{"formula": "gaseous CoCl2(PMe3)⁺", "case": "triplet, cation of: dichloro(trimethylphosphine)cobalt", "xc": "ωB97X-D3(BJ)", "PMe3 Hirshfeld spin population": -0.22}